Simulation summary

hexagonal Zr$_2$N$_2$Se in P6$_3$/mmc (at a temperature of 600 K) was studied in r²SCAN, where its lattice thermal conductivity (a) equals 10 W/(m K), its lattice thermal conductivity (b) equals 10 W/(m K) and its lattice thermal conductivity (c) equals 6.0 W/(m K).
Within r²SCAN, orthorhombic YAl$_2$N$_3$ in Cmc2$_1$ (at a temperature of 600 K) is found to have a lattice thermal conductivity (a) of 7.4 W/(m K), a lattice thermal conductivity (b) of 8.3 W/(m K) and a lattice thermal conductivity (c) of 10 W/(m K).
CoCr2SeS3 in Imm2 (at 300 K) was studied in r²SCAN, where its lattice thermal conductivity (a) equals 18 W/(m K), its lattice thermal conductivity (b) equals 18 W/(m K) and its lattice thermal conductivity (c) equals 16 W/(m K).
LiBO2 in I-42d (at 300 K) was studied in r²SCAN, where its lattice thermal conductivity equals 36 W/(m K), its isotopically pure lattice thermal conductivity equals 37 W/(m K), its lattice thermal conductivity in 100 nm grains equals 20 W/(m K), its lattice thermal diffusivity equals 11 mm²/s, its isochoric heat capacity equals 3.11 MJ/(m³ K) and its heat capacity weighted anharmonic linewidth percent of frequency equals 0.78.
c-boron nitride (at a temperature of 600 K) was studied in r²SCAN, where its lattice thermal conductivity equals 430 W/(m K), its isotopically pure lattice thermal conductivity equals 650 W/(m K), its lattice thermal conductivity in 100 nm grains equals 230 W/(m K), its lattice thermal diffusivity equals 86 mm²/s, its isochoric heat capacity equals 4.98 MJ/(m³ K) and its heat capacity weighted anharmonic linewidth percent of frequency equals 0.14.
triclinic NiTa$_2$Te$_2$O$_{10}$ in P-1 (at a temperature of 600 K) was studied in r²SCAN+U, where its lattice thermal conductivity (a) equals 2.4 W/(m K), its lattice thermal conductivity (b) equals 2.4 W/(m K) and its lattice thermal conductivity (c) equals 2.8 W/(m K).
monoclinic CaScAlSiO$_6$ in C2 (at a temperature of 300 K) was studied in r²SCAN, where its lattice thermal conductivity (a) equals 5.4 W/(m K), its lattice thermal conductivity (b) equals 5.1 W/(m K) and its lattice thermal conductivity (c) equals 7.1 W/(m K).
Within r²SCAN, orthorhombic magnesium silicon nitride in Pna2$_1$ (at a temperature of 600 K) is found to have a lattice thermal conductivity of 24 W/(m K), an isotopically pure lattice thermal conductivity of 25 W/(m K), a lattice thermal conductivity in 100 nm grains of 14 W/(m K), a lattice thermal diffusivity of 7.2 mm²/s, an isochoric heat capacity of 3.36 MJ/(m³ K) and a heat capacity weighted anharmonic linewidth percent of frequency of 0.96.